Calculated properties

pristine In0.5Ga0.5As(110), recoil ejection of Ga from the surface, Ga held by 3 Ga-As bonds to the surface, 0.84 Å below the outermost atom, knocked at 50° to the outward normal with a random open azimuth, 11.49 eV recoil, single trajectory, 1.46 nm² slab cell, 0 K | r²SCAN molecular dynamics | Ga kinetic energy perpendicular to the surface at 14.27 fs 4.44 eV | Ga kinetic energy perpendicular to the surface at 29.9 fs 3.83 eV | Ga kinetic energy perpendicular to the surface at 44.45 fs 3.47 eV | Ga kinetic energy perpendicular to the surface at 61.23 fs 3.12 eV | Ga kinetic energy perpendicular to the surface at 80.24 fs 2.86 eV | Ga kinetic energy perpendicular to the surface at 97.58 fs 2.65 eV
cubic Au in #225, N–vacancy complex, N coordination: 3 Au, incl. E_f(vacancy), N source: NH3, H2 released | r²SCAN+rVV10 on rescaled r²SCAN geometries (remark: not checked against measurements) | dissolution energy neglecting zero-point vibrations 5.17 eV | dissolution energy with r2SCAN zero-point correction 4.73 eV
gas-phase oxygen transfer Rh(acac)(cod) + N2O → RhO(acac)(cod) + N2, acac: acetylacetonate, cod: 1,5-cyclooctadiene | transition-state theory with Eckart tunneling on r²SCAN-D4//ωB97X-D3(BJ) (remark: the same calculation in ωB97M-V missed its lab check on rates; needs a change of spin, so may be far slower; a far lower saddle may exist) | log₁₀ k_∞ at 100 °C (triplet PES, k_∞ in cm³ molec⁻¹ s⁻¹) -34.5 | log₁₀ k_∞ at 200 °C (triplet PES, k_∞ in cm³ molec⁻¹ s⁻¹) -29.9 | log₁₀ k_∞ at 300 °C (triplet PES, k_∞ in cm³ molec⁻¹ s⁻¹) -26.9 | log₁₀ k_∞ at 400 °C (triplet PES, k_∞ in cm³ molec⁻¹ s⁻¹) -24.7
amorphous In-Zn oxide (In:Zn = 1:3), O atom (bonded to 4 Zn; 2.80 Å from the defect) at an O vacancy holding one H (charge +1; as H on metal; the missing O was bonded to 1 In and 3 Zn; nearest metals Zn at 1.8 Å, Zn at 2.0 Å, In at 2.4 Å, Zn at 2.5 Å and Zn at 3.0 Å) | LAK on r²SCAN geometries (remark: such values missed their lab check; a learned potential made the glass; the sign means little, as η is near 1) | C_Q(¹⁷O) 1.33 MHz
a free-standing (011) film of 8 cation layers cut from polar orthorhombic (Pca21) Hf0.5Zr0.5O2, polar axis c, Hf and Zr in alternate planes, at -1.5% biaxial strain, with 1 × (OH⁻ added on the positive face and H⁺ added on the negative face) per 36 Å² cell | r²SCAN on r²SCAN+rVV10 geometries (remark: not checked against measurements; the bare film is only metastable) | formation energy per pair of surface charges from the clean film and H2O (negative when energetically favoured) -3.107 eV
surface-hydroxylated (0001) α-Al2O3 (areal density of bridging OH = 15.3 nm⁻²), surface O atom (bonded to H and 2 Al, and to Hf of the adsorbate; donating 2 H bonds to O; level with the adsorbate-free surface's top heavy atom; one of 2 alike) beside the adsorbed product of the step O-H* + Hf(NEtMe)4 → O-Hf(NEtMe)3* + HNEtMe, θ = 0.73 nm⁻² | HSE06 ΔSCF on r²SCAN+rVV10 geometries (remark: its lab check passed, but had no case like this; the product may have lower forms) | E_B(O 1s) (adsorbate-free surface E_vac = 0, calibrated to one experimental line) 535.65 eV | O 1s relative binding energy (substrate line set to zero) 1.50 eV
C adatom with one dangling bond and three Si back-bonds, positioned over a second-layer C, near the 4H-SiC/SiO2 interface on the polar faces, 0.5 Å into the amorphous SiO2 from interface 1, the Si face, (0001), of 4H-SiC against SiO2, total charge 0, reaction: among the atoms of C• + H2O, a step that breaks Si-C and O-H and forms C-H | r²SCAN+rVV10 (remark: one path at one site in one model; a more direct path may be much lower; not checked against measurements) | reverse activation energy 3.27 eV
atomic N adsorbed on InP(100)-(2×2), ending in P dimers with one H each, coverage 0.72 per nm², reacted: NH (with H from the surface, on In and P) | r²SCAN+rVV10 (remark: not checked against measurements; other products may be lower) | reactive adsorption energy from the gas (negative if exothermic) -4.16 eV
reaction Ru(acac)2(CO)2(g) + 4 Al(CH3)2Cl(g) + 2 H2(g) → RuAl2(s) + 2 Al(CH3)Cl2(g) + CH3CCC(CH3)O(g) + CH3CHO(g) + CH3CCH(g) + 2 CO(g) + 6 CH3(g) + 2 H2O(g), acac: acetylacetonate | RPBE//rev-vdW-DF2 (remark: this method missed its lab check, putting depositions too far uphill) | reaction energy without zero-point or thermal corrections 12.86 eV | ΔG_rxn (200 °C, each gas at 1 bar) 6.34 eV | ΔG_rxn (300 °C, each gas at 1 bar) 5.11 eV | ΔG_rxn (400 °C, each gas at 1 bar) 3.90 eV
the aqueous equilibrium [Hf(OH)6]²⁻ + C3H6O3 ⇌ [Hf(C3H4O3)(OH)4]²⁻ + 2 H2O, ligand, in any protonation state: L-lactate | ωB97M-V/C-PCM//B3LYP-D4 with no outer waters (remark: not checked against measurements, and ωB97M-V/SMD's mean absolute error on binding constants is 9.3 log units) | base-10 logarithm of the equilibrium constant at 25 °C 15.6
non-crystalline Ga-Zn oxide of metal composition Ga:Zn = 1:5, Zn atom (bonded to 4 O; to 5 O without the defect; 2.40 Å from the defect) at an O vacancy (charge 0; the missing O was bonded to 5 Zn; nearest metals Zn at 1.9 Å, Zn at 2.0 Å, Zn at 2.1 Å, Zn at 2.4 Å and Zn at 2.6 Å) | r2SCAN (remark: such values missed their lab check; a learned potential made the glass) | ⁶⁷Zn quadrupole coupling C_Q (eQV_zz/h) -16.9 MHz | EFG asymmetry parameter η 0.63
amorphous phase of Si2N2O, reaction Si-N + H2S → Si-SH + H-N of one molecule with one Si-N bond, one reaction site chosen for its low-lying saddle point, scissile bond 1.72 Å, target Si with a first shell of 1 O and 3 N, leaving N shared by 3 Si at 87° and 122° to the scissile bond | transition-state theory on r²SCAN+rVV10 (remark: not checked against measurements; a learned potential made the glass; may be several orders of magnitude too high; rough, as the saddle's unstable mode wasn't resolved; the attacked bond doesn't fully break; no tunnelling or back reaction) | common logarithm of the rate constant in s⁻¹ at T = 25 °C, given a molecule neighboring the bond -1.9 | log₁₀ of the pseudo-first-order rate constant per bond in s⁻¹, in equilibrium with gas at 1 bar and 25 °C -17.3
adsorbed H2 reacting with adsorbed Cl to give adsorbed HCl plus adsorbed H on the Al/Sc-terminated (111) surface of Al3Sc precovered with 8.6 Cl per nm², periodic surface cell of 1.16 square nanometres | RPBE//rev-vdW-DF2 (remark: it binds differently on the clean surface) | change in apparent activation energy relative to the clean surface, both measured from the gas phase 1.10 eV
h-BN, antisite nitrogen on the boron sublattice, at the measured lattice, charge -1, spin 1/2, about Cs symmetry, nucleus: N with 1 N at 1.42 Å and 2 B at 1.43 to 1.47 Å, 1.42 Å from the atom with the most spin, mean of 2 alike | DD-PBE0 on HSE06 geometries (remark: a lower, rearranged state exists) | ¹⁴N isotropic hyperfine coupling constant -4.81 MHz | dipolar hyperfine coupling T of ¹⁴N (A∥ = A_iso + 2T) 1.13 MHz | quadrupolar coupling constant C_Q for nitrogen-14 3.69 MHz | Voronoi spin population of the atom 0.016 electrons
cubic Ir in #225, cleavage fracture on a (111) plane decorated with Mn_Ir substitutional defects, 3.91 Mn atoms/nm² (1 per 4 primitive surface cells), charge-neutral supercell, cleaved between atomic layers 2.22 Å apart | PBEsol on rescaled r²SCAN geometries (remark: the same calculation in r2SCAN missed its lab check) | change in relaxed ideal work of fracture per Mn atom (energy at the new surface minus that in the bulk, negative if embrittling) 0.17 eV | relative shift of the relaxed separation work from the pure-crystal value 2.0 %
SiH3 adsorbed on Co/Si-terminated CoSi(100) precovered with 3.2 Me-amd per nm², 1.56 nm² cell, Me-amd: N,N'-dimethylacetamidinate | rev-vdW-DF2 (remark: this method missed its lab check on clean surfaces; the layer has a lower arrangement that the search missed; the clean surface's cell may differ in width) | adsorption energy relative to that on the clean surface (positive = destabilized) 0.42 eV
bilayer of BiTeI (Te-Bi-I from the bottom) in AbC CbA stacking, stacking written from the bottom layer up, anion sites capitalized | HSE06-D3(BJ) on r²SCAN+rVV10 geometries (remark: not checked against measurements; sensitive to the layer spacing, which this method didn't relax) | energy referenced to the AbC AcB stacking order 144.71 meV per unit cell
SiO2/Si0.75Ge0.25(110) system with the in-plane lattice parameter fixed to that of Si, Si atom (bonded to 3 O at 1.62 to 1.64 Å and 1 Si at 2.41 Å; 1.3 Å from the defect's centre; 2.6 Å into the amorphous SiO2 from the interface) at an O vacancy (charge 0; 3.4 Å into the amorphous SiO2 from the interface) in a stack | r²SCAN ΔSCF on HSE06 geometries (remark: atoms' shifts narrowly missed their lab check; one small model of the interface; the frozen core made Si's shifts 12% too large in test molecules; includes this model's interface dipole) | E_B(Si 2p) − ⟨E_B⟩(Si 2p inside defect-free Si0.75Ge0.25) 3.14 eV
cubic Dy2O3, niobium dopant on a dysprosium site, Wyckoff 8a site, 6-fold coordinated by O, mean neighbour distance 2.28 Å | HSE06 | upper limit of the stable charge-state range 2 e | lowest stable charge state -1 e
non-crystalline Ga-Zn oxide of metal composition Ga:Zn = 5:1, O atom (bonded to 3 Ga at 1.83 to 1.93 Å) (the higher in coupling of 2 such), no defects, quench #8 | LAK on r²SCAN geometries (remark: such values missed their lab check; a learned potential made the glass) | C_Q(¹⁷O) 5.26 MHz
amorphous InGaZnO4 with a surface OH density of 6.9 nm⁻², intact adsorbed (3-dimethylaminopropyl)dimethylindium, θ = 0.86 nm⁻² | r²SCAN on r²SCAN+rVV10 geometries (remark: one small patch, and a learned potential made the glass; the surface is metastable, as it has a lower form; partly dissociated, with a bond stretched by over 18%; a bond of the surface opens) | E_vac(with adsorbate) − E_vac(without adsorbate) 0.04 eV
the reaction SiH3CH3* → SiH2CH3* + H* on Si-terminated IrSi(011) (axes b < a < c) precovered with 4.4 PF3 per nm², 1.57 nm² cell | harmonic transition-state theory on r²SCAN+rVV10//rev-vdW-DF2 (remark: the same calculation in rev-vdW-DF2 missed its lab check on clean surfaces' barriers; any barrier to entering the layer is left out) | log10 of the unblocked reaction probability per gas-surface encounter at 300 °C (no blocking by the layer) -2.5
Al(CH3CH(CH2)CH3)3F* → Al(CH3CH(CH2)CH3)2F* + CH3CH(CH2)CH3* on the Al/Ir-terminated IrAl(110) surface | harmonic transition-state theory on RPBE//rev-vdW-DF2 (remark: a bond is so stretched that an adsorbate may be little more than its pieces; the path may not begin at the reactant's pose; DFT didn't follow the whole path) | log10 of the forward rate constant in s⁻¹ at 200 °C 2.2 | log10 of the forward rate constant in s⁻¹ at 300 °C 4.0 | log10 of the forward rate constant in s⁻¹ at 400 °C 5.2 | log₁₀(k_−1/s⁻¹), reverse step, per site with θ = 1 for each reacting adsorbate, T = 300 °C -5.9
HfS2 (P-3m1) with Re on 11.1% of the Hf sites (1.7×10²¹ cm⁻³), bulk layered crystal, periodic array of neutral dopants, at the undoped r2SCAN+rVV10 lattice, no spin-orbit coupling | HSE06 on r²SCAN+rVV10 geometries (remark: not checked against measurements) | majority-channel Re d-level centroid in the conduction band, E − E_VBM 3.70 eV | bottom of the majority-spin Re d level in the conduction band, above the valence band edge 3.70 eV | upper edge of the majority-spin Re d band in the conduction band, above the VBM 3.70 eV | filling of the majority-spin rhenium d level in the conduction band 0.0 % | Re weight of the majority-spin Re d level in the conduction band 34 %
cubic BAs in #216, interstitial Li at the core of the 30° Shockley partial dislocation with B core atoms, Burgers vector 1/6⟨112⟩, line along ⟨110⟩, glide plane (111), core structure: glide set, with its core atoms paired along the line, one defect per 13.5 Å of line | HSE06 on r²SCAN geometries (remark: the same calculation in r2SCAN missed its lab check in Si; includes the potential of a charged line, which depends on the cell) | dislocation binding energy of the defect with charge +1, positive if attractive 0.99 eV
the gas-phase ion-pair formation e⁻ + Ge(hmds)(OH) → Ge(hmds)⁺ + OH⁻ + e⁻, hmds: bis(trimethylsilyl)amido | ωB97M-V//ωB97X-D3(BJ) (remark: not checked against measurements) | thermochemical threshold at 0 K 8.30 eV
aqueous cleavage of the Si-O bond of Si(OH)3-OB(OH)3⁻ (a cluster model of borosilicate glass) by HO2⁻ (keeping its O-O bond), associative pathway, 3 additional explicit waters, etchant concentration 1 mol/L | ωB97M-V/SMD//B3LYP-D4 (remark: this method missed its lab check; continuum solvation is poor at so high a charge) | ΔG of the reactant complex vs. separated reactants (25 °C) 0.4 kJ mol⁻¹ | free energy of the Si–O bond-forming transition state TS1 relative to the isolated reactants at 25 °C 34.8 kJ mol⁻¹ | Gibbs free energy change for forming the intermediate adduct from the separated reactants at 25 °C 23.6 kJ mol⁻¹ | G_rel of the second TS (Si–O bond rupture with 2 H transfers, 25 °C, isolated reactants = 0) 63.2 kJ mol⁻¹ | Gibbs free energy of the product complex relative to the separated reactants at 25 °C 16.3 kJ mol⁻¹
a-In–Ga–Zn–O with cation ratio In:Ga:Zn = 1:4:1, O atom (bonded to 2 In, 1 Ga and 1 Zn; 2.73 Å from the defect) at interstitial H (charge -1; as H on metal; nearest metals Ga at 1.6 Å, Zn at 1.8 Å, Ga at 2.8 Å, Ga at 2.9 Å and In at 3.1 Å) | LAK on r²SCAN geometries (remark: such values missed their lab check; a learned potential made the glass; usually not the lowest form at this charge; includes a lasting rearrangement of the glass) | C_Q(¹⁷O) 2.58 MHz
bare anatase TiO2(101), N atom (bonded to H and 2 C; donating an H bond to O) of intact adsorbed pyrrole, coverage 0.86 per nm² | HSE06 ΔSCF on r²SCAN+rVV10 geometries | E_B(N 1s) (adsorbate-free surface E_vac = 0, calibrated to one experimental line) 405.48 eV
OH-terminated monoclinic HfO2(001) (7.6 bridging OH nm⁻²), band of the O-H stretch of OH bonded to two Hf (one mode per cell) at the reacting site before the step O-H* + O-HfCl3* → (O)2HfCl2* + HCl (earlier: HfCl4 binds at O-H and loses Cl as HCl; one surface proton had also moved), slab model with a cell area of 1.1 nm² | rev-vdW-DF2 (remark: such values missed their lab check in r2SCAN+rVV10) | ω_harm 3699 cm^-1
4H-SiC in #186, tantalum dopant on a silicon site, 4H polytype, charge -1, spin 1, on the quasi-cubic site of Si, about C3v symmetry, nucleus: Si with 4 C at 1.88 to 1.90 Å, 4.54 Å from the atom with the most spin, mean of 3 alike | HSE06 | Voronoi spin population of the atom 0.002 electrons | integrated s spin density inside the atomic PAW sphere 0.001 electrons
gaseous OsOCl3, name: trichlorooxoosmium | binary-encounter-Bethe (BEB) theory on G0W0 levels//ωB97X-D3(BJ) (remark: not checked against measurements) | electron-impact ionisation rate coefficient for Maxwellian electrons at kT = 2 eV 3.4e-16 m³/s | electron-impact ionisation rate coefficient for Maxwellian electrons at kT = 3 eV 3.1e-15 m³/s | electron-impact ionisation rate coefficient for Maxwellian electrons at kT = 5 eV 2.1e-14 m³/s | electron-impact ionisation rate coefficient for Maxwellian electrons at kT = 10 eV 1.1e-13 m³/s